First-principles data

formula	space group	method	result
ZrW7	No. 123	r²SCAN	formation energy 0.04 eV atom⁻¹
ordered InAs0.875P0.125	No. 216	r2SCAN+rVV10	bulk modulus K 61 GPa
CdGaON	No. 29	the Bethe-Salpeter equation for an X-ray absorption spectrum (on r2SCAN's bands)	N K-edge XANES first-peak cross section (BSE) 0.95 Mb
K3EuV2O8	P21/m	harmonic phonons in HSE06 (with PBEsol+U's Born charges)	⟨ωph⟩ (HSE06) 324 cm⁻¹; E_ZPE from HSE06 phonons 60.3 meV/atom; lowest phonon frequency at cell-doubling wavevectors (HSE06, negative if imaginary) 30 cm⁻¹; highest phonon wavenumber from the HSE06 hybrid functional 971 cm⁻¹; per-axis RMS thermal displacement of V atoms at 0 K from HSE06 0.0405 angstrom; V mean force constant ⟨F⟩ from HSE06 850 N/m